{"formula": "ScHfCr4", "sg": "F222, #22", "xc": "DFT-r2SCAN", "⟨q_Bader⟩(Sc) [e]": 1.45, "⟨q_Bader⟩(Hf) [e]": 0.90, "⟨q_Bader⟩(Cr) [e]": -0.59}
{"formula": "Rh5Cu", "sg": "P4/mmm", "xc": "DFT-r2SCAN", "⟨q_Bader⟩(Rh) [e]": -0.04, "⟨q_Bader⟩(Cu) [e]": 0.18}
{"formula": "YCr2Al20", "sg": "Fd-3m, #227", "xc": "DFT-r2SCAN", "⟨q_Bader⟩(Y) [e]": 1.47, "⟨q_Bader⟩(Cr) [e]": -1.59, "⟨q_Bader⟩(Al) [e]": 0.09}
{"formula": "Ba3Ir2H12", "sg": "P-3m1", "xc": "DFT-r2SCAN", "⟨q_Bader⟩(Ba) [e]": 1.52, "⟨q_Bader⟩(Ir) [e]": 0.04, "⟨q_Bader⟩(H) [e]": -0.39}
{"formula": "Au14SnSb", "sg": "Amm2, #38", "xc": "DFT-r2SCAN", "⟨q_Bader⟩(Au) [e]": -0.11, "⟨q_Bader⟩(Sn) [e]": 0.84, "⟨q_Bader⟩(Sb) [e]": 0.64}
{"formula": "Ca4PdAl3", "sg": "Pmm2, #25", "xc": "DFT-r2SCAN", "⟨q_Bader⟩(Ca) [e]": 1.32, "⟨q_Bader⟩(Pd) [e]": -2.32, "⟨q_Bader⟩(Al) [e]": -0.99}
{"formula": "CrPd5Pt2", "sg": "Pbam, #55", "xc": "DFT-r2SCAN", "⟨q_Bader⟩(Cr) [e]": 1.13, "⟨q_Bader⟩(Pd) [e]": -0.05, "⟨q_Bader⟩(Pt) [e]": -0.43}
{"formula": "Hf3Co8Ga", "sg": "R3m", "xc": "DFT-r2SCAN", "⟨q_Bader⟩(Hf) [e]": 1.49, "⟨q_Bader⟩(Co) [e]": -0.55, "⟨q_Bader⟩(Ga) [e]": -0.03}
{"formula": "Pb2ScInBr8", "sg": "P2/m, #10", "xc": "r²SCAN+rVV10", "⟨q_Bader⟩(Pb) [e]": 1.22, "⟨q_Bader⟩(Sc) [e]": 1.92, "⟨q_Bader⟩(In) [e]": 0.77, "⟨q_Bader⟩(Br) [e]": -0.64}
{"formula": "La3Cu3Si", "sg": "C2/m, #12", "xc": "DFT-r2SCAN", "⟨q_Bader⟩(La) [e]": 1.27, "⟨q_Bader⟩(Cu) [e]": -0.92, "⟨q_Bader⟩(Si) [e]": -1.05}
{"formula": "C10H8MnN6O4S2", "sg": "P-1, #2", "xc": "r²SCAN+rVV10", "⟨q_Bader⟩(Mn) [e]": 1.64, "⟨q_Bader⟩(C) [e]": 0.48, "⟨q_Bader⟩(O) [e]": -0.66, "⟨q_Bader⟩(N) [e]": -0.97, "⟨q_Bader⟩(H) [e]": 0.19, "⟨q_Bader⟩(S) [e]": 0.25}
{"formula": "RbLuZnO3", "sg": "Cmcm", "xc": "DFT-r2SCAN", "⟨q_Bader⟩(Rb) [e]": 0.85, "⟨q_Bader⟩(Lu) [e]": 2.16, "⟨q_Bader⟩(Zn) [e]": 1.14, "⟨q_Bader⟩(O) [e]": -1.39}
{"formula": "Ba2AgZn6Ga", "sg": "C2/m", "xc": "DFT-r2SCAN", "⟨q_Bader⟩(Ba) [e]": 1.22, "⟨q_Bader⟩(Ag) [e]": -0.56, "⟨q_Bader⟩(Zn) [e]": -0.24, "⟨q_Bader⟩(Ga) [e]": -0.45}
{"formula": "C12H14CuO7P2", "sg": "C2/c, #15", "xc": "r²SCAN+rVV10", "⟨q_Bader⟩(Cu) [e]": 1.34, "⟨q_Bader⟩(H) [e]": 0.24, "⟨q_Bader⟩(C) [e]": -0.15, "⟨q_Bader⟩(P) [e]": 3.69, "⟨q_Bader⟩(O) [e]": -1.46}
{"formula": "IrIn6Bi2", "sg": "Amm2", "xc": "r²SCAN+rVV10", "⟨q_Bader⟩(Ir) [e]": -1.34, "⟨q_Bader⟩(In) [e]": 0.33, "⟨q_Bader⟩(Bi) [e]": -0.33}
{"formula": "La2Mg4PtAu", "sg": "Amm2, #38", "xc": "DFT-r2SCAN", "⟨q_Bader⟩(La) [e]": 1.22, "⟨q_Bader⟩(Mg) [e]": 0.99, "⟨q_Bader⟩(Pt) [e]": -3.39, "⟨q_Bader⟩(Au) [e]": -3.00}
{"formula": "CaMg2In5", "sg": "I4/mmm, #139", "xc": "DFT-r2SCAN", "⟨q_Bader⟩(Ca) [e]": 1.31, "⟨q_Bader⟩(Mg) [e]": 1.43, "⟨q_Bader⟩(In) [e]": -0.83}
{"formula": "Bi2SF4", "sg": "P42/mnm", "xc": "DFT-r2SCAN", "⟨q_Bader⟩(Bi) [e]": 2.05, "⟨q_Bader⟩(S) [e]": -1.00, "⟨q_Bader⟩(F) [e]": -0.77}
{"formula": "RbPuSiS4", "sg": "P-1", "xc": "r²SCAN+rVV10", "⟨q_Bader⟩(Rb) [e]": 0.84, "⟨q_Bader⟩(Pu) [e]": 1.87, "⟨q_Bader⟩(Si) [e]": 2.70, "⟨q_Bader⟩(S) [e]": -1.35}
{"formula": "ScPdCuSn", "sg": "F-43m, #216", "xc": "DFT-r2SCAN", "⟨q_Bader⟩(Sc) [e]": 1.56, "⟨q_Bader⟩(Pd) [e]": -1.08, "⟨q_Bader⟩(Cu) [e]": -0.40, "⟨q_Bader⟩(Sn) [e]": -0.08}
{"formula": "Ti2MoSi", "sg": "P4/mmm, #123", "xc": "DFT-r2SCAN", "⟨q_Bader⟩(Ti) [e]": 1.15, "⟨q_Bader⟩(Mo) [e]": -0.86, "⟨q_Bader⟩(Si) [e]": -1.44}
{"formula": "Sc4GeAs2Se", "sg": "P2/m, #10", "xc": "DFT-r2SCAN", "⟨q_Bader⟩(Sc) [e]": 1.64, "⟨q_Bader⟩(Ge) [e]": -1.76, "⟨q_Bader⟩(As) [e]": -1.71, "⟨q_Bader⟩(Se) [e]": -1.40}
{"formula": "Sc2RhAl3", "sg": "R-3m, #166", "xc": "DFT-r2SCAN", "⟨q_Bader⟩(Sc) [e]": 1.47, "⟨q_Bader⟩(Rh) [e]": -3.24, "⟨q_Bader⟩(Al) [e]": 0.10}
{"formula": "Fr3PuO4(OH)2·3H2O", "sg": "C2/c, #15", "xc": "r²SCAN+U", "⟨q_Bader⟩(Fr) [e]": 0.91, "⟨q_Bader⟩(Pu) [e]": 2.75, "⟨q_Bader⟩(O) [e]": -1.14, "⟨q_Bader⟩(H) [e]": 0.60}
{"formula": "CrRhSe4", "sg": "C2/m, #12", "xc": "r²SCAN+rVV10", "⟨q_Bader⟩(Cr) [e]": 1.19, "⟨q_Bader⟩(Rh) [e]": 0.32, "⟨q_Bader⟩(Se) [e]": -0.38}
{"formula": "RuZn3", "sg": "Pm-3m, #221", "xc": "DFT-r2SCAN", "⟨q_Bader⟩(Ru) [e]": -0.51, "⟨q_Bader⟩(Zn) [e]": 0.17}
{"formula": "Y2Rh3Ge", "sg": "P63/mmc, #194", "xc": "DFT-r2SCAN", "⟨q_Bader⟩(Y) [e]": 1.60, "⟨q_Bader⟩(Rh) [e]": -1.03, "⟨q_Bader⟩(Ge) [e]": -0.11}
{"formula": "Ti5NbAl2", "sg": "I4/mmm, #139", "xc": "DFT-r2SCAN", "⟨q_Bader⟩(Ti) [e]": 0.68, "⟨q_Bader⟩(Nb) [e]": -1.37, "⟨q_Bader⟩(Al) [e]": -1.01}
{"formula": "MnNi2Ir", "sg": "P4/mmm, #123", "xc": "DFT-r2SCAN", "⟨q_Bader⟩(Mn) [e]": 0.84, "⟨q_Bader⟩(Ni) [e]": 0.00, "⟨q_Bader⟩(Ir) [e]": -0.84}
{"formula": "Rb3Mg2Cl7", "sg": "I4/mmm, #139", "xc": "r²SCAN+rVV10", "⟨q_Bader⟩(Rb) [e]": 0.87, "⟨q_Bader⟩(Mg) [e]": 1.75, "⟨q_Bader⟩(Cl) [e]": -0.87}
{"formula": "Sr8Sb5I", "sg": "I-4, #82", "xc": "r²SCAN+rVV10", "⟨q_Bader⟩(Sr) [e]": 1.38, "⟨q_Bader⟩(Sb) [e]": -2.03, "⟨q_Bader⟩(I) [e]": -0.93}
{"formula": "MgPd2CuGa2", "sg": "P-3m1, #164", "xc": "DFT-r2SCAN", "⟨q_Bader⟩(Mg) [e]": 1.61, "⟨q_Bader⟩(Pd) [e]": -1.01, "⟨q_Bader⟩(Cu) [e]": -0.18, "⟨q_Bader⟩(Ga) [e]": 0.29}